Calculated properties

PBE+D3(BJ) gives SbGaP2 (P3m1) a ΔE$_f$ of 0.06 eV per atom. DFT (PBEsol) gives In$_3$P$_2$As (Cc) a ΔE$_f$ of -0.20 eV per atom. r2SCAN+rVV10 gives Mo$_3$WS$_8$ (Pm) (remark: doubtful: it includes the strain energy of another functional's geometry) a ΔE$_f$ of -0.85 eV per atom. DFT (PBEsol) predicts that NbMnFe4 (P-6m2) has a ΔE$_f$ of -0.05 eV per atom. AM05 gives MgCa$_3$F$_8$ (Cmmm) a ΔE$_f$ of -3.88 eV per atom. DFT-LDA gives Au2ClI (P4mm) (remark: doubtful: it includes the strain energy of another functional's geometry) a ΔE$_f$ of -0.04 eV per atom. DFT (PBE) predicts that Li2ZrWO6 (R3) has a ΔE$_f$ of -2.55 eV per atom. DFT (PBE) predicts that In$_2$Zn$_3$GeO$_8$ (Cm) (remark: doubtful: it includes the strain energy of another functional's geometry) has a ΔE$_f$ of -1.49 eV per atom. PET-OMat-S (machine-learned potential) gives PbVGe2 (P4/mmm) a ΔE$_f$ of 0.50 eV per atom. DFT (PBEsol) gives Ga$_2$AlIn$_3$N$_6$ (P31m) a ΔE$_f$ of -0.35 eV per atom. MACE-MPA-0 (machine-learned potential) gives ScGe$_2$TaO$_6$ (Amm2) a ΔE$_f$ of -2.41 eV per atom. PBEsol+D3(BJ) predicts that Bi$_2$Sn$_2$Au (C222) (remark: doubtful: it includes the strain energy of another functional's geometry) has a ΔE$_f$ of -0.04 eV per atom. DFT (PBE) predicts that Ta$_2$LuScO$_8$ (P2) has a ΔE$_f$ of -3.25 eV per atom. MACE-MPA-0 (machine-learned potential) predicts that Rh$_2$Pb$_2$O$_5$ (P4/mmm) has a ΔE$_f$ of -0.82 eV per atom. WC predicts that AlTi$_3$N$_4$ (C2/m) (remark: doubtful: it includes the strain energy of another functional's geometry) has a ΔE$_f$ of -1.98 eV per atom. DFT (PBE) gives Sn$_3$ZrS$_8$ (R$\bar{3}$m) a ΔE$_f$ of -0.61 eV per atom. PET-OMAD-S (machine-learned potential) predicts that Bi$_2$NbTa (Imm2) has a ΔE$_f$ of 0.36 eV per atom. DFT (PBE) gives AlNi$_2$Co$_2$Si$_7$ (Fmm2) a ΔE$_f$ of -0.46 eV per atom. PET-MAD-S 1.6 (machine-learned potential) predicts that Hf$_3$Si$_3$N$_8$ (R$\bar{3}$m) has a ΔE$_f$ of -1.27 eV per atom. DFT (PBE) predicts that ZnPtSe2 (P-3m1) has a ΔE$_f$ of -0.18 eV per atom. DFT (PBEsol) gives ordered GaTe0.25Se0.25S0.5 (Pm, monoclinic) a ΔE$_f$ of -0.44 eV per atom. PET-MAD-S 1.6 (machine-learned potential) gives MgHF (F$\bar{4}$3m) a ΔE$_f$ of -1.85 eV per atom. WC gives ZnHg$_3$Se$_4$ (P3m1) a ΔE$_f$ of -0.31 eV per atom. r2SCAN meta-GGA gives ScInO$_3$ (R32) (remark: doubtful: it includes the strain energy of another functional's geometry) a ΔE$_f$ of -2.84 eV per atom.